DFT results

moganite (SiO2) (C2/c) by r²SCAN -> electronic permittivity 2.38, lowest optical vibration at Γ 64 cm⁻¹, highest vibration at Γ, with the longitudinal shift 1254 cm⁻¹ [experimental value: SiO2 (phase not stated): electronic permittivity = 2.3 (square of refractive index)]
PdGeS (Pca21) by r2SCAN+rVV10 -> magnetic moment 0.00 μB/atom
Ag3Au5 (Cmmm, orthorhombic) by r2SCAN+rVV10 -> bulk modulus 145 GPa
L21 Ni2CuSn by r²SCAN -> magnetic moment 0.00 μB/atom